First-principles data

SiO2: α-quartz with 1 C and 3 N added, and 2 O removed, structure a17766 was studied in PBEsol, where its energy relative to the initial configuration equals -2.56 eV. Si: the Si(001) surface with 1 B, 1 Cl and 2 Si added, structure 00817b was studied in PBEsol, where its energy relative to the initial configuration equals 0.29 eV. HfO2: polar orthorhombic HfO2 with 4 C and 1 N added, and 3 O removed, in charge state +1, structure 7e15a9 was studied in r2SCAN meta-GGA, where its energy relative to the initial configuration equals -1.13 eV. Within PBEsol, SiC: 4H-SiC with 1 C, 1 N and 1 O added, and 2 Si removed, structure e7d3f3 is found to have an energy relative to the initial configuration of -14.15 eV.